Computed values

Calculations on the Nᵢ defect in wurtzite AlN (P6₃mc, #186) (charge 0, spin 1/2, about Cs symmetry, nucleus: N with 1 N at 1.36 Å and 3 Al at 1.84 to 2.23 Å, part of the defect, 1.36 Å from the atom with the most spin) with DD-PBE0 on HSE06 geometries yield an isotropic hyperfine parameter A_iso of ¹⁴N of 4.10 MHz, a nitrogen-14 anisotropic hyperfine parameter (A∥ − a)/2 of 13.5 MHz, a ¹⁴N NQCC of -4.23 MHz and a Voronoi spin population of the atom of 0.217 electrons.

Calculations on the Auᵢ defect in β-Si₃N₄ (P6₃/m, #176) (charge -2, spin 1/2, about Cs symmetry, nucleus: N with 4 Si at 1.76 to 2.05 Å, 1.88 Å from the atom with the most spin) with r2SCAN on HSE06 geometries (remark: this charge is never the stable one; in a test radical the isotropic part was over 25% off the all-electron value) yield an isotropic hyperfine parameter A_iso of ¹⁴N of 38.3 MHz and a nitrogen-14 anisotropic hyperfine parameter (A∥ − a)/2 of 7.14 MHz.

Calculations on F_O-V_N in sinoite (Si₂N₂O) (charge +1, spin 1/2, about C1 symmetry, nucleus: N with 3 Si at 1.70 to 1.71 Å, 1.7 Å from the atom with the most spin) with HSE (remark: this charge is never the stable one) yield an isotropic hyperfine parameter A_iso of ¹⁴N of 18.2 MHz, a nitrogen-14 anisotropic hyperfine parameter (A∥ − a)/2 of 2.21 MHz, a ¹⁴N NQCC of -2.26 MHz, a η of 0.06, a Voronoi spin population of the atom of 0.044 electrons and a N_s↑ − N_s↓ in the atom's PAW sphere of 0.006 electrons.

With HSE, we obtain for Li on Ga's site in wurtzite GaN (P63mc) (charge +1, spin 3/2, about Cs symmetry, nucleus: N with 3 Ga at 1.95 Å and 1 Li at 2.20 Å, with the most spin, mean of 3 alike) (remark: a lower, rearranged state exists; the ground state is unsure) an isotropic hyperfine parameter A_iso of ¹⁴N of 7.92 MHz, a nitrogen-14 anisotropic hyperfine parameter (A∥ − a)/2 of 11.0 MHz, a ¹⁴N NQCC of 4.04 MHz, a η of 0.02, a Voronoi spin population of the atom of 0.716 electrons and a N_s↑ − N_s↓ in the atom's PAW sphere of 0.018 electrons.

With DD-PBE0 on HSE06 geometries, we obtain for the V_B defect in BN (F4̄3m, #216) (charge -2, spin 1/2, about C3v symmetry, nucleus: N with 4 B at 1.56 to 1.59 Å, 2.44 Å from the atom with the most spin, mean of 3 alike) an isotropic hyperfine parameter A_iso of ¹⁴N of 8.25 MHz, a nitrogen-14 anisotropic hyperfine parameter (A∥ − a)/2 of 2.54 MHz, a ¹⁴N NQCC of 0.09 MHz and a Voronoi spin population of the atom of 0.040 electrons.

Calculations on B_Si-N_O in quartz (SiO₂) (P3₂21, #154) (charge 0, spin 1, about C1 symmetry, nucleus: N with 1 B at 1.63 Å and 1 Si at 1.78 Å, part of the defect and with the most spin) with DD-PBE0 on HSE06 geometries (remark: the ground state is unsure; HSE06, which gave the structure, may spread the hole too far) yield an isotropic hyperfine parameter A_iso of ¹⁴N of 30.3 MHz, a nitrogen-14 anisotropic hyperfine parameter (A∥ − a)/2 of -22.4 MHz, a ¹⁴N NQCC of -4.47 MHz and a Voronoi spin population of the atom of 1.806 electrons.

With PBEsol on HSE06 geometries, we obtain for interstitial N in HfZrO4 (Pc) (polar orthorhombic phase, Hf and Zr in alternate (001) planes, charge -2, spin 1/2, about C1 symmetry, nucleus: N with 1 O at 2.05 Å, 2 Zr at 2.11 to 2.27 Å and 2 Hf at 2.11 to 2.46 Å, part of the defect and with the most spin) (remark: this charge is never the stable one) an isotropic hyperfine parameter A_iso of ¹⁴N of 15.8 MHz, a nitrogen-14 anisotropic hyperfine parameter (A∥ − a)/2 of 27.2 MHz, a ¹⁴N NQCC of 4.20 MHz and a Voronoi spin population of the atom of 0.568 electrons.

Calculations on N_C-Hᵢ in C (Fd3̄m, #227) (charge +1, spin 1/2, about C3v symmetry, nucleus: N with 1 H at 1.07 Å and 3 C at 1.49 Å, part of the defect, 2.27 Å from the atom with the most spin) with PBEsol on HSE06 geometries yield an isotropic hyperfine parameter A_iso of ¹⁴N of 45.9 MHz, a nitrogen-14 anisotropic hyperfine parameter (A∥ − a)/2 of 13.7 MHz, a ¹⁴N NQCC of -2.81 MHz and a Voronoi spin population of the atom of 0.198 electrons.